DFT results

We ran PET-OMAD-S (machine-learned potential) on tetragonal YSn₂N₃ (I4/mmm, No. 139) and found that its ΔH_f is -0.3 eV per atom.
When B2Al2P3Sb (Cm) is calculated with MACE-MPA-0+D3(BJ) (machine-learned potential), the ΔH_f is -0.1 eV per atom.